Formula; Case; Method; Bond length r(V–O) to the ligand's carboxyl group [Å]; Shortest bond length from V to oxo [Å]; Longest bond length from V to oxo [Å]; Minimum V–O(H2O) bond distance [Å]; Longest V–O(aqua) distance [Å]
[VO2(C2H4O2)(H2O)3]+ in aqueous media; "distorted octahedral, singlet, ligand bound by 1 carboxyl O, protonated at carboxyl O; ligand, in any protonation state: acetate"; B3LYP-D4/C-PCM with no outer waters; 2.263; 1.595; 1.622; 2.050; 2.203